{"compound": "surface reaction CH3CO_ads → CH3_ads + CO_ads over Ru(10-15)", "method": "harmonic transition-state theory on optB88-vdW//rev-vdW-DF2", "remark": "the same calculation in rev-vdW-DF2 missed its lab check on barriers", "log₁₀ of the forward rate constant kf (s⁻¹) at 200 °C": 6.6, "log₁₀ of the forward rate constant kf (s⁻¹) at 300 °C": 7.9, "log₁₀ of the forward rate constant kf (s⁻¹) at 400 °C": 8.9, "log₁₀(k_−1/s⁻¹), reverse step, per site with θ = 1 for each reacting adsorbate, T = 300 °C": 1.2}
{"compound": "the reaction Mo(CH3C(CH2)(CH3)N)((CH3)3CN)* → Mo((CH3)3CN)* + CH3C(CH2)(CH3)N* on Mo(110)", "method": "harmonic transition-state theory on rev-vdW-DF2", "remark": "this method missed its lab check on barriers; a ligand is bound by another atom than usual; the saddle has no imaginary mode on a rigid slab; the barrier may be too low, as DFT didn't follow the whole path", "log₁₀ of the forward rate constant kf (s⁻¹) at 200 °C": 3.9, "log₁₀ of the forward rate constant kf (s⁻¹) at 300 °C": 5.5, "log₁₀ of the forward rate constant kf (s⁻¹) at 400 °C": 6.7}